Crystal, Symmetry, Case, Functional, Remark, Result
SrPd3Ga, "P4/nmm, tetragonal", -, MACE-MPA-0 (machine-learned potential), -, "elastic tensor component C44 32.45 GPa; ω_max(Γ) of the simulation cell 255.8 cm-1; νH 0.344; speed of sound (longitudinal, polycrystalline) 3.829 km s⁻¹; vt (polycrystal) 1.867 km s⁻¹; elastic-constant Debye temperature TD 228.7 K"
Nb2W2S7Te, P1, "neutral Nb vacancy (4-fold site), 24-atom cell, from the pure elements", HSE06+D3(BJ), doubtful: it includes the strain energy of another functional's geometry, energy of formation 5.21 eV